Calculated properties

CuLaMgP$_2$ [#156] was studied in PBE0, where its calculated energy gap equals 1.70 eV.
Within r2SCAN, AlN [P42/mnm] (-3% uniaxial strain along [110]) is found to have an energy relative to the unstrained structure of 9.890 meV atom⁻¹ and a uniaxial normal stress (compression negative) of -9.462 GPa.